Calculated properties

When the initial uptake of tricarbonyl(trimethylenemethane)ruthenium after the inhibitor acetic acid (100 Pa; a layer with a one-molecule gap in each cell wherever it stays) on bare Mo(110) versus amorphous SiO2 with 4.1 OH per nm² (precursor at 10 Pa) is calculated with transition-state theory on r²SCAN+rVV10 (no better than guessing on published processes) (remark: this method missed its lab check on sticking probabilities; first steps on ideal surfaces, not a film's selectivity; one patch of a glass that a learned potential made; the reference surface relaxed to a lower form; the slab has a lower form; this approach missed its lab check on selectivity), the log10 of the ratio of the uptake rate on Mo(110) to that on SiO$_{2}$ at 150 °C is 11.4.